Ni2AgAl3 [P3m1] by HSE06 hybrid DFT -> calculated band gap 0.00 eV